Calculated properties

## interstitial H at the Σ5 (210)[001] symmetric tilt grain boundary in rock-salt TiN, most stable site, one solute atom per 0.80 nm²
r2SCAN meta-GGA results
shortest H–Ti interatomic distance involving the solute: 1.82 Å
shortest H–N interatomic distance involving the solute: 2.45 Å
Bader partial charge of the H impurity atom: -0.56 e
Voronoi atomic volume of segregated H: 13.8 Å³